| Crystal | Space group | System | Functional | Remark | Result |
|---|---|---|---|---|---|
| 4H-SiC | P63mc | Mg on Si's site next to interstitial F, 4H polytype, charge +1, spin 1, on the quasi-cubic site of Si, about Cs symmetry, nucleus: Si with 4 C at 1.85 to 1.89 Å, 1.85 Å from the atom with the most spin, mean of 2 alike, the higher in isotropic coupling's size of 2 such | DD-PBE0 on HSE06 geometries | - | net spin within the atom's Voronoi cell 0.002 electrons |
| monoclinic hafnium dioxide | P2_1/c, #14 | Ir substituting for Hf (Ir_Hf), charge +2, spin 3/2, about C1 symmetry, nucleus: Hf with 7 O at 2.03 to 2.23 Å, 3.21 Å from the atom with the most spin | r²SCAN on HSE06 geometries | the ground state is unsure | net spin within the atom's Voronoi cell 0.001 electrons |
| elemental silicon-I | - | Bi-C pair (Bi_Si–C_Si), charge 0, spin 1/2, about C3v symmetry, nucleus: Si with 4 Si at 2.35 to 2.36 Å, 3.45 Å from the atom with the most spin, mean of 3 alike | DD-PBE0 on HSE06 geometries | - | net spin within the atom's Voronoi cell 0.013 electrons |
| zinc-blende gallium(III) arsenide | F-43m, #216 | Mg-vacancy pair (Mg_Ga–V_As), charge +1, spin 1/2, about C3v symmetry, nucleus: Ga with 3 As at 2.42 to 2.43 Å, with the most spin, mean of 3 alike | PBEsol on HSE06 geometries | this charge is never the stable one; not fully relaxed | net spin within the atom's Voronoi cell 0.168 electrons |
| rutile stannic oxide | P4_2/mnm, #136 | Al-Al pair (Al_Sn–Al_Sn), charge -1, spin 1/2, about Cs symmetry, nucleus: Sn with 6 O at 2.05 to 2.10 Å, 4.69 Å from the atom with the most spin, mean of 2 alike | HSE06 | - | net spin within the atom's Voronoi cell 0.000 electrons; integrated d spin density inside the atomic PAW sphere 0.001 electrons |
| β-trisilicon tetranitride | - | P-Ti pair (P_Si–Ti_Si), charge -2, spin 1/2, about C1 symmetry, nucleus: P with 3 N at 1.66 to 1.77 Å, part of the defect, 3.25 Å from the atom with the most spin | DD-PBE0 on HSE06 geometries | - | net spin within the atom's Voronoi cell 0.009 electrons |
| monoclinic zirconium oxide | - | Ca-Cl pair (Ca_Zr–Cl_O), charge 0, spin 1/2, on the O site with 3 Zr at a mean 2.09 Å, about C1 symmetry, nucleus: O with 3 Zr at 2.06 to 2.18 Å, 2.44 Å from the atom with the most spin | r²SCAN on HSE06 geometries | this charge is never the stable one | net spin within the atom's Voronoi cell 0.102 electrons |
| A-type lanthanum(III) oxide | - | F-vacancy pair (F_O–V_O), charge -3, spin 1, on the O site with 6 La at a mean 2.73 Å and the O site with 4 La at a mean 2.39 Å, about C1 symmetry, nucleus: La with 6 O at 2.41 to 2.94 Å, 3.71 Å from the atom with the most spin | PBEsol on HSE06 geometries | the ground state is unsure | net spin within the atom's Voronoi cell 0.123 electrons |
| cubic yttrium(III) oxide | Ia-3, #206 | Ge-vacancy pair (Ge_Y–V_O), charge 0, spin 1/2, on the Y site with 6 O at a mean 2.28 Å, about C1 symmetry, nucleus: Y with 5 O at 2.16 to 2.35 Å, 3.68 Å from the atom with the most spin | r²SCAN on HSE06 geometries | this charge is never the stable one | net spin within the atom's Voronoi cell 0.057 electrons |
| HfZrO4 | Pc | C on O's site next to F on O's site, polar orthorhombic phase, Hf and Zr in alternate (001) planes, charge -2, spin 1/2, on the O site with 1 Hf and 2 Zr at a mean 2.11 Å and the O site with 2 Hf and 2 Zr at a mean 2.19 Å, about C1 symmetry, nucleus: Zr with 6 O at 2.11 to 2.43 Å and 1 F at 2.14 Å, with the most spin | HSE06 | - | net spin within the atom's Voronoi cell 0.425 electrons; integrated s spin density inside the atomic PAW sphere 0.037 electrons; local p-channel spin population (PAW-sphere projection) -0.001 electrons; integrated d spin density inside the atomic PAW sphere 0.326 electrons; f-orbital spin population in the atom's PAW sphere 0.001 electrons |
| α-quartz silicon dioxide | - | F-Zr pair (F_O–Zr_Si), charge 0, spin 1/2, about C1 symmetry, nucleus: Si with 3 O at 1.61 to 1.62 Å and 1 F at 1.69 Å, 3.01 Å from the atom with the most spin | HSE06 | this charge is never the stable one | net spin within the atom's Voronoi cell 0.171 electrons; integrated s spin density inside the atomic PAW sphere 0.013 electrons; local p-channel spin population (PAW-sphere projection) 0.026 electrons; integrated d spin density inside the atomic PAW sphere 0.017 electrons |
| wurtzite AlN | P63mc | Sc on Al's site next to Si on Al's site, charge 0, spin 1/2, about C1 symmetry, nucleus: Si with 4 N at 1.71 to 1.79 Å, part of the defect, 3.18 Å from the atom with the most spin | HSE06 | - | net spin within the atom's Voronoi cell 0.015 electrons; integrated s spin density inside the atomic PAW sphere 0.004 electrons; local p-channel spin population (PAW-sphere projection) 0.004 electrons; integrated d spin density inside the atomic PAW sphere 0.002 electrons |